DFT results

* amorphous In2O3, In atom (bonded to 5 O; 3.81 Å from the defect) at an O vacancy (charge +2; the missing O was bonded to 3 In; nearest metals In at 2.2 Å, In at 2.4 Å, In at 2.6 Å, In at 3.2 Å and In at 3.6 Å): HSE06 on r²SCAN geometries (remark: such values missed their lab check, which had only other elements; a learned potential made the glass; the sign means little, as η is near 1) quadrupole coupling C_Q of ¹¹⁵In -232 MHz
* a-InZnO (In:Zn = 1:2), In atom (neighbours O at 2.07, 2.11, 2.12, 2.16 and 2.16 Å; nearest metal Zn at 2.99 Å; 2.58 Å from the defect) at interstitial H (charge +1; as a hydroxyl; nearest metals Zn at 2.5 Å, Zn at 2.6 Å, In at 2.6 Å, In at 2.6 Å and Zn at 2.8 Å): r²SCAN (remark: such values missed their lab check, which had only other elements; a learned potential made the glass) quadrupole coupling C_Q of ¹¹⁵In 285 MHz, field-gradient asymmetry η 0.20
* amorphous phase of In-Ga-Zn-O with 2:1:1 cation stoichiometry, In atom (bonded to 6 O; 2.95 Å from the defect) at interstitial H (charge -1; as a hydroxyl; nearest metals In at 2.6 Å, In at 2.6 Å, Ga at 2.6 Å, In at 3.0 Å and In at 3.1 Å): HSE06 on r²SCAN geometries (remark: such values missed their lab check, which had only other elements; a learned potential made the glass; it may ionize in a larger cell; metals trap two of the electrons, and in HSE06 such forms are almost never as stable as charge +1; includes a lasting rearrangement of the glass) quadrupole coupling C_Q of ¹¹⁵In -200 MHz
* low-density amorphous structure of InGaZnO4 at 5.53 grams per cubic centimetre, In atom (neighbours O at 2.06, 2.07, 2.11 and 2.38 Å; H at 1.99 Å; nearest metal Zn at 3.21 Å; 1.99 Å from the defect) at interstitial H (charge -1; as H on metal; nearest metals In at 2.0 Å, In at 2.0 Å, Zn at 2.4 Å, Zn at 2.9 Å and In at 3.1 Å): LAK on r²SCAN geometries (remark: such values missed their lab check, which had only other elements; a learned potential made the glass; usually not the lowest form at this charge) quadrupole coupling C_Q of ¹¹⁵In -254 MHz, field-gradient asymmetry η 0.70
* amorphous phase of In-Ga-Zn-O with 2:1:3 cation stoichiometry, In atom (bonded to 5 O; 3.82 Å from the defect) at interstitial H (charge +1; as a hydroxyl; nearest metals Zn at 2.4 Å, Zn at 2.4 Å, In at 2.7 Å, In at 2.8 Å and In at 2.8 Å): LAK on r²SCAN geometries (remark: such values missed their lab check, which had only other elements; a learned potential made the glass) quadrupole coupling C_Q of ¹¹⁵In -307 MHz
* amorphous In-Ga-Zn oxide (In:Ga:Zn = 1:2:1), In atom (bonded to 6 O at 2.06 to 2.42 Å), defect-free, quenched sample 4: LAK on r²SCAN geometries (remark: such values missed their lab check, which had only other elements; a learned potential made the glass) quadrupole coupling C_Q of ¹¹⁵In 202 MHz
* amorphous In-Ga-Zn oxide (In:Ga:Zn = 2:2:1), In atom (bonded to 6 O at 2.12 to 2.27 Å), defect-free, quenched sample 1: r²SCAN with semicore states (remark: such values missed their lab check, which had only other elements; a learned potential made the glass) quadrupole coupling C_Q of ¹¹⁵In 182 MHz
* amorphous phase of In-Ga-Zn-O with 1:1:2 cation stoichiometry, In atom (bonded to 5 O; 2.65 Å from the defect) at interstitial H (charge +1; as a hydroxyl; nearest metals Zn at 2.3 Å, In at 2.6 Å, In at 2.8 Å, Ga at 2.8 Å and Zn at 3.3 Å): r²SCAN (remark: such values missed their lab check, which had only other elements; a learned potential made the glass) quadrupole coupling C_Q of ¹¹⁵In 229 MHz, field-gradient asymmetry η 0.78
* amorphous In-Zn oxide (In:Zn = 1:1), In atom (bonded to 6 O at 2.11 to 2.34 Å), defect-free, quenched sample 4: r²SCAN with semicore states (remark: such values missed their lab check, which had only other elements; a learned potential made the glass) quadrupole coupling C_Q of ¹¹⁵In -118 MHz
* amorphous phase of In-Ga-Zn-O with 4:1:1 cation stoichiometry, In atom (with a share of the trapped electrons; neighbours O at 2.15, 2.18, 2.19 and 2.28 Å; nearest metal In at 2.81 Å; 3.21 Å from the defect) at interstitial H (charge -1; as a hydroxyl; nearest metals Ga at 2.3 Å, In at 2.4 Å, In at 2.6 Å, Zn at 2.7 Å and In at 2.7 Å): r²SCAN (remark: such values missed their lab check, which had only other elements; a learned potential made the glass; metals trap two of the electrons, and in HSE06 such forms are almost never as stable as charge +1) quadrupole coupling C_Q of ¹¹⁵In -231 MHz, field-gradient asymmetry η 0.62
* a-InZnO (In:Zn = 5:1), In atom (neighbours O at 2.00, 2.06, 2.10, 2.18 and 2.33 Å; nearest metal In at 3.24 Å; 2.87 Å from the defect) at interstitial H (charge +1; as a hydroxyl; nearest metals In at 2.5 Å, In at 2.6 Å, In at 2.7 Å, In at 2.9 Å and In at 3.0 Å): r²SCAN (remark: such values missed their lab check, which had only other elements; a learned potential made the glass) quadrupole coupling C_Q of ¹¹⁵In -224 MHz, field-gradient asymmetry η 0.87
* a-InGaO (In:Ga = 1:2), In atom (bonded to 7 O at 2.05 to 2.56 Å), pristine, quenched model 1: LAK on r²SCAN geometries (remark: such values missed their lab check, which had only other elements; a learned potential made the glass; the sign means little, as η is near 1) quadrupole coupling C_Q of ¹¹⁵In -156 MHz